Simulation summary

crystal & theory & γ [J/m²] & chemical potential for surface clearing [eV] & mean surface stress [N/m] & distance to the nearest boundary in the phase diagram [eV] \\
\hline
As in Si(001) at +4% strain under I at Δμ = −0.46 eV & LDA & 0.598 & -1.23 & -0.0461 & 0.72 \\